At the r2SCAN level, CoNi2IrAl4 [R-3m] shows a spontaneous magnetization of 0.24 T and a spin polarization at the Fermi level of -21 %. According to r2SCAN, ZrWMo [Imma] has a Vzz(Zr) of 0.64 ×10²¹ V/m², an asymmetry parameter of the electric field gradient at Zr of 0.97, a magnitude of CQ(Zr) of 2.72 MHz, a highest ν_NQR(Zr) of 0.723 MHz, a Vzz(W) of -6.79 ×10²¹ V/m² and an asymmetry parameter of the electric field gradient at W of 0.20. At the r2SCAN level, Ti5C4O [Immm] shows a mean Ti Bader volume of 7.9 Å^3, a mean C Bader volume of 12.5 Å^3 and a mean O Bader volume of 11.0 Å^3. According to r2SCAN+rVV10, ordered Hg0.5Cd0.5Se [Cm] has an effective hole mass parallel to b of 0.60 m_e, a hole mass 10° off the ab-plane normal of 0.72 m_e and a hole effective mass at 10° from the a axis of 0.83 m_e. At the r2SCAN level, Ti4WPd3 [P4/mmm] shows a bare Drude plasma energy of 3.94 eV, a minimum principal-axis bare plasma energy ħω_p,min of 2.82 eV, an energy of the lowest-lying plasmon of 11.78 eV, a localised surface plasmon Q factor (−ε1/ε2) for 633 nm light of 0.15, an opaque-surface solar absorptance α_sol of 38 % and a luminous transmittance T_lum for a 10 nm thin film of 27 %. At the r2SCAN level, BaEu(OH)2Cl2 [P3m1] shows a volume per atom of 20.0 Å³ per atom. According to r2SCAN+rVV10, Rb3K2InCl6 [C2/m] has a volume per atom of 32.9 Å³ per atom. According to r2SCAN, NiRh4Zn3 [Pmmm] has a Bader partial charge averaged over Ni sites of 0.27 e, a Bader partial charge averaged over Rh sites of -0.42 e and a Bader partial charge averaged over Zn sites of 0.46 e. According to r2SCAN, CoRhPd4 [C2/m] has a Co 3d orbital occupancy per atom of 7.6, an occupied Co 3d band centre relative to EF of -2.91 eV, a Rh 4d orbital occupancy per atom of 8.2, an occupied Rh 4d band centre relative to EF of -2.63 eV, a Pd 4d orbital occupancy per atom of 9.3 and an occupied Pd 4d band centre relative to EF of -2.97 eV. At the HSE06 level, BaCaYSbO6 [F-43m] shows a computed energy band gap of 5.29 eV. According to r2SCAN, Sc8Mo [I4/mmm] has a worst-axis ρ0λ of 36.3 ×10⁻¹⁶ Ω m². At the r2SCAN level, Na2PbP2O7 [P-1] shows an energy separation between the two highest valence bands of 0.07 eV. According to r2SCAN, Ag8Au2Sn [C2/m] has an Ag 4d orbital occupancy per atom of 9.9, an occupied Ag 4d band centre relative to EF of -4.86 eV, an Au 5d orbital occupancy per atom of 9.8, an occupied Au 5d band centre relative to EF of -4.27 eV, a Sn 5s orbital occupancy per atom of 1.7 and an occupied Sn 5s band centre relative to EF of -7.50 eV. At the r2SCAN level, Y3SeS2 [P-3m1] shows a volume per atom of 22.0 Å³ per atom. At the r2SCAN level, Fe(IO3)3 [P63] shows a bulk-to-shear modulus ratio of 1.86, a longitudinal acoustic velocity of 3.43 km s⁻¹, a vt of 1.92 km s⁻¹, an average elastic wave velocity vm of 2.14 km s⁻¹, a θD of 258 K and a lower limit of lattice thermal conductivity of 0.66 W/mK. At the r2SCAN level, Ni2Ge [P4/nmm] shows an interband ε2 at 0.5 eV of 67, an interband ε2 at 0.75 eV of 61, an interband ε2 at 1 eV of 61, an interband ε2 at 1.25 eV of 40, an interband ε2 at 1.5 eV of 25 and an interband ε2 at 2 eV of 21. At the r2SCAN level, NiScS2 [P3m1] shows a wavelength of the reflectance dip of 400 nm and a reflectance at the dip of 29 %. According to r2SCAN+rVV10, PtTeCl2 [P21/m] has an effective mass of holes at 9° to the c-axis of 0.80 m_e, an effective hole mass parallel to b of 1.1 m_e and a hole effective mass at 9° from the normal to the bc plane of 6.4 m_e. According to r2SCAN+rVV10, ordered Mg0.5Zn0.5SnAs2 [I-4] has an elastic stiffness constant C16 of -0.8 GPa. At the r2SCAN level, La2Ni4AuGe3 [P-4m2] shows a Vzz(La) of -2.83 ×10²¹ V/m², an asymmetry parameter of the electric field gradient at La of 0.47, a magnitude of CQ(La) of 14.1 MHz and a highest ν_NQR(La) of 2.96 MHz. At the r2SCAN+rVV10 level, MgZnTeSe [R3m] shows a hole effective mass in the ab plane of 0.40 m_e and a mh* (∥ c) of 5.4 m_e. According to r2SCAN+rVV10, Ni3IrTe8 [C2/m] has a L* value of 81, an a* coordinate in CIELAB color space of 0.00, a colour coordinate b* of 6 and a CIE 1976 a,b chroma of 6. At the r2SCAN level, Ce5Sn3 [I4/mcm] shows a net magnetic moment μ of 1.09 μB per atom. At the r2SCAN+rVV10 level, C16H14FeN6S4 [P-1] shows a Vzz(Fe) of 13.8 ×10²¹ V/m² and an asymmetry parameter of the electric field gradient at Fe of 0.81.